Computed values

[LDA] (La, F)-codoped Pbcn HfO2 with 6.25% of the cations replaced by La and 3.12% of the anions by F, unstressed, disorder represented by a single Hf30La2O62F2 quasirandom cell (remark: not checked against measurements): shortest cell edge in the pseudocubic setting = 4.953 Å, median of the three pseudocubic lattice parameters = 5.153 Å, longest edge of the pseudocubic cell = 5.599 Å
[PBE0-D3(BJ)//ωB97X-D3(BJ)] gaseous GeF4(NMe3), name: tetrafluoro(trimethylamine)germanium (remark: not checked against measurements): ionisation energy (vertical) = 11.23 eV, adiabatic ionisation energy (cation relaxes to weakly associated fragments) = 8.32 eV, electron affinity E(optimized neutral) − E(optimized anion) = 0.76 eV, E(neutral) − E(anion) at the anion's equilibrium geometry = 2.70 eV
[RPBE on r2SCAN geometries] hafnium diboride (HfB2) (P6/mmm), Cu diffusion by exchange with a vacancy, substitutional on the Hf site, paired with a Hf vacancy, chemical potentials limited by the elemental phases or spontaneous vacancy formation, competing compounds neglected (remark: the same calculation in r2SCAN missed its lab check; may not be converged with the cell's size; an upper bound; diffusion in real samples may be far faster): Hf-rich activation energy for diffusion via equilibrium vacancies = 8.79 eV, B-rich activation energy for diffusion via equilibrium vacancies = 5.85 eV
[r2SCAN+rVV10] gallium- and antimony-doped TiO2 anatase (2 Ga and 2 Sb in place of titanium in 8 formula units), lowest-energy configuration found, zero stress, space group P2 (remark: not checked against measurements): effective coordination number (ECoN) of Ti = 5.9, Δr_max(Ti) from the ideal site = 0.10 Å, mean bond distance around Ga = 1.986 Å, minimum first-shell bond length R_min of Ga = 1.979 Å, effective coordination number (ECoN) of Ga = 6, Δr_max(Ga) from the ideal site = 0.01 Å
[RPBE//rev-vdW-DF2] the reaction Ni(iPr-dad)* → Ni(CH3CH(CH3)NCHCHNC(CH3)CH3)* + H* on Ni/Si-terminated NiSi(111), iPr-dad: 1,4-diisopropyl-1,4-diazabutadiene (remark: this method puts whole depositions too far uphill): ΔrE for separately adsorbed species = 0.19 eV
[r2SCAN molecular dynamics] rearranged form of amorphous SiO2 with F, one impact of a neutral 15 eV Ar atom, incident along the normal, aimed at a point 0.1 Å from the middle of the widest gap between the top atoms, on a line that passes 1.84 Å from F 0.5 Å below the top and 1.56 Å from O 1.2 Å below the top, slab at 0 K (remark: not checked against measurements; one trajectory, not a mean; a learned potential made the glass): final number of broken substrate bonds = 0.00
[r2SCAN+rVV10] CH3/anatase-TiO2(101), clean surface, undissociated, 0.86 molecules/nm² (remark: a self-trapped state could be lower; the gap nearly closes, so it's sensitive to the cell and method): nonlocal dispersion contribution to the adsorption energy = -0.14 eV, ΔZPE_ads = 0.24 eV, highest adsorbate harmonic frequency = 3090 cm-1
[ωB97M(2)//PBE0-D3(BJ)] the gas-phase reaction Ti(tBu)4 → TiH(tBu)3 + Me2C=CH2 (remark: not checked against measurements): heat of reaction at 298 K (ΔH, negative if exothermic) = 98.7 kJ mol⁻¹